Formula  Space group  Case  Functional  Remark  Result
an extra P atom in amorphous Cu50Ta50  -  relaxed from the largest voids, mean over sites  DFT (r2SCAN)  a learned potential made the glass  electrons lost by P at its resting site (Bader analysis) -1.11 e; P Bader volume at the local minimum 15.6 Å³; local magnetic moment of P in the relaxed position 0 μ_B; relaxed NN distance around P 2.20 Å
ditantalum nitride  P-31m  phosphorus trapped by the nitrogen vacancy, minimum-energy V_N site, P neighbors: 6 Ta  DFT (r2SCAN)  -  partial charge on phosphorus from Bader analysis -1.68 e; V_Bader(P) 15.9 Å³
gallium phosphide  -  vacancy-hydrogen pair (V_Ga–H_i), charge -2, atom: P with 3 Ga at 2.31 to 2.32 Å, 2.2 Å from the defect  DFT (r2SCAN)  -  net Bader charge on P in the ground state -0.71 e; change in P Bader charge relative to the perfect crystal 0.09 e
P_i in amorphous Ti47N33O20  -  largest interstitial voids as initial sites, relaxed, arithmetic mean over sites  DFT (r2SCAN)  a learned potential made the glass  electrons lost by P at its resting site (Bader analysis) -1.38 e; P Bader volume at the local minimum 22.2 Å³; local magnetic moment of P in the relaxed position 0 μ_B; relaxed NN distance around P 2.37 Å
NbAl3  I4/mmm  P migration by the interstitial mechanism, at the highest saddle for diffusion within the (001) plane, P next to 5 Al and 2 Nb, host Al displaced off the lattice sites  DFT (r2SCAN)  -  partial charge on phosphorus from Bader analysis -2.19 e; V_Bader(P) 21.9 Å³
dititanium nitride  P42/mnm  phosphorus trapped by the titanium vacancy, P adjacent to 5 Ti and 1 N, with off-site displacement of host N  DFT (r2SCAN)  -  partial charge on phosphorus from Bader analysis -1.70 e; V_Bader(P) 23.2 Å³